At the transition-state theory on rev-vdW-DF2 on r2SCAN+rVV10 geometries level, one NH3 molecule in compacted amorphous SiO2 (remark: not checked against measurements; the glass is a bond-switching model; may hold only below about 10^5 Pa; uncertain by an order of magnitude or more; a real film may be far more permeable; in some cells a lower path may be missing, or one of the path's saddles is unconfirmed, so the barrier may be too low) shows a log10 of the permeability in mol/(m s Pa) (dilute gas, 25 °C, median over 5 cells) of -36.3. At the transition-state theory on rev-vdW-DF2 on r2SCAN+rVV10 geometries level, one He atom in amorphous silicon oxyfluoride (SiOF) whose F atomic fraction is 7% (represented by Si36F8O68) (remark: not checked against measurements; the glass is a bond-switching model; uncertain by an order of magnitude or more; a real film may be far more permeable) shows a log10 of the permeability in mol/(m s Pa) (dilute gas, 25 °C, median over 5 cells) of -16.0, a log10 of the permeability in mol/(m s Pa) (dilute gas, 200 °C, median over 5 cells) of -14.9, a log10 of the permeability in mol/(m s Pa) (dilute gas, 400 °C, median over 5 cells) of -14.3 and a log10 of the permeability in mol/(m s Pa) (dilute gas, 900 °C, median over 5 cells) of -13.6. According to transition-state theory on r2SCAN+rVV10, one HCl molecule in hydrogenated amorphous silicon carbonitride (SiCN:H) with 21% H (modelled as Si46N32C26H28) (remark: not checked against measurements; the glass is a bond-switching model; may hold only below about 10^2 Pa; for the intact gas, which may also react with the glass; may be too low, as a cell with no path isn't counted; uncertain by an order of magnitude or more; a real film may be far more permeable) has a log10 of the permeability in mol/(m s Pa) (dilute gas, 25 °C, median from one cell) of -30.0. At the transition-state theory on r2SCAN+rVV10 level, one Ar atom in amorphous SiOC (9 at.% C, no H, modeled as Si42C10O64) (at one cell's bottleneck, in a ring of 10 Si, 1 C and 9 O atoms, centred 2.33 Å from the nearest atom of the undisturbed glass, closest contact Ar to O 2.57 Å) (remark: not checked against measurements; the glass is a bond-switching model; uncertain by an order of magnitude or more; a real film may be far more permeable) shows a log10 of the permeability in mol/(m s Pa) (that cell's, dilute gas, 200 °C) of -23.9, a log10 of the permeability in mol/(m s Pa) (that cell's, dilute gas, 400 °C) of -21.0 and a log10 of the permeability in mol/(m s Pa) (that cell's, dilute gas, 900 °C) of -18.0. At the transition-state theory on r2SCAN+rVV10 level, one H2O molecule in amorphous TiO2 (at one cell's bottleneck, in a ring of 5 Ti and 5 O atoms, centred 1.6 Å from the nearest atom of the undisturbed glass, closest contact H to O 1.48 Å) (remark: not checked against measurements; a learned potential made the glass; bonds of the glass change; for the intact gas, which may also react with the glass; a lower path may be missing; uncertain by an order of magnitude or more; a real film may be far more permeable) shows a log10 of the permeability in mol/(m s Pa) (that cell's, dilute gas, 200 °C) of -33.4 and a log10 of the permeability in mol/(m s Pa) (that cell's, dilute gas, 400 °C) of -28.3. At the transition-state theory on r2SCAN+rVV10 level, one H2O molecule in OSG network (SiCOH) of composition Si22C22O33H66 with as many CH3 groups as silicon atoms (at one cell's bottleneck, centred 1.65 Å from the nearest atom of the undisturbed glass, closest contact H to H 2.07 Å) (remark: not checked against measurements; the glass is a bond-switching model; a lower path may be missing; uncertain by an order of magnitude or more; a real film may be far more permeable) shows a log10 of the permeability in mol/(m s Pa) (that cell's, dilute gas, 200 °C) of -13.9 and a log10 of the permeability in mol/(m s Pa) (that cell's, dilute gas, 400 °C) of -14.0. At the transition-state theory on r2SCAN+rVV10 level, one Kr atom in amorphous SiOCN with 11 at.% H (Si40O40N18C10H14 model) (remark: not checked against measurements; the glass is a bond-switching model; uncertain by an order of magnitude or more; a real film may be far more permeable) shows a log10 of the permeability in mol/(m s Pa) (dilute gas, 200 °C, median over 5 cells) of -30.8 and a log10 of the permeability in mol/(m s Pa) (dilute gas, 400 °C, median over 5 cells) of -25.9. At the transition-state theory on r2SCAN+rVV10 level, one H2O molecule in hydrogenated amorphous carbon (a-C:H) with 36% H (modelled as C96H54) (at one cell's bottleneck, in a ring of 17 C atoms, centred 1.56 Å from the nearest atom of the undisturbed glass, closest contact O to H 1.92 Å) (remark: not checked against measurements; the glass is a bond-switching model; may hold only below about 10^3 Pa; for the intact gas, which may also react with the glass; uncertain by an order of magnitude or more; a real film may be far more permeable) shows a log10 of the permeability in mol/(m s Pa) (that cell's, dilute gas, 25 °C) of -34.4.